Simulation summary

Compound	Space group	System	Theory	Average outward breathing displacement of the defect's nearest neighbours [Å]	Maximum change in position of a host atom [Å]
ordered Mg0.75Zn0.25O	R-3m	neutral vacancy on the magnesium sublattice (site 1 of 2), 32-atom cell	PBEsol	0.128	0.159
MgZnSSe	P3m1	neutral vacancy on the magnesium sublattice, 36-atom cell	PBEsol	-0.264	0.342
PdAu	R-3m	neutral vacancy on the palladium sublattice, 32-atom cell	PBEsol	-0.028	0.048
hexagonal trisodium bismuthide	P6_3/mmc	neutral vacancy on the sodium sublattice, 24-atom cell	r2SCAN	-0.112	0.671
TaWMo	I4mm	neutral vacancy on the tantalum sublattice, 27-atom cell	r2SCAN	-0.034	0.039
AuAg9InSn	P4mm	neutral vacancy on the silver sublattice (next to 8 Ag and 4 Au), 24-atom cell	r2SCAN	-0.049	0.077
In3GaSe3S	P3m1	neutral sulfur antisite on the selenium site (site 1 of 3), 32-atom cell	PBE+D3(BJ)	-0.030	0.031
ilmenite-type sodium metaniobate	R-3	neutral vacancy on the niobium sublattice, 40-atom cell	PBEsol	0.376	0.582